ditantalum silicide (No. 140), palladium atom occupying a silicon lattice site (PdSi), substituted fraction x = 1/8 by r2SCAN → a-axis lattice constant 6.210 Å, c-axis lattice parameter 5.039 Å, ⟨d⟩ from the doped site to its 10 NNs 2.644 Å, volume change per atom 1.154 %
La2PdNiCu(0 1 0) slab (No. 11), 8.3-Å-thick slab by PBEsol → E_surf 1.2 J/m²
Pd5AuAl6 (No. 10) by PBEsol → density of states within about 0.4 eV of the Fermi energy 0.277 states/eV per atom
Y4AgIn (No. 123) by PET-OMat-S (machine-learned potential) → min. optical phonon freq. at Γ (imag. as negative) 58.03 cm^-1
HfRuSi(1 0 0) slab (No. 62), 6.4-Å-thick slab by PBEsol → work function Φ 4.7 eV
WMo2Se3Te3 (Cm), sheet, 1 layer by PET-OMat-S+D3(BJ) (machine-learned potential) → formation energy -0.3 eV/atom
barium tungstate (No. 11) by r2SCAN → a-axis lattice constant 4.266 Å, cell parameter along the b axis 5.743 Å, c-axis lattice parameter 7.553 Å
NaYTl2Cl6(11-20) slab (No. 148), 11.3-Å-thick slab by HSE06 → electron affinity χ 2.8 eV